the intermediate in the aqueous cleavage of the Ge-F bond of Ge(OH)3-F by F⁻ (3 further explicit waters, etchant at 1 mol/L, associative path; at this point: adduct) was studied in ωB97M-V/SMD//B3LYP-D4, where its Wiberg index of the scissile Ge–F bond to the leaving group equals 0.49, its partial charge on the central Ge from IAO population analysis equals 1.80 e and its charge of the departing F atom in the intrinsic atomic orbital basis equals -0.65 e.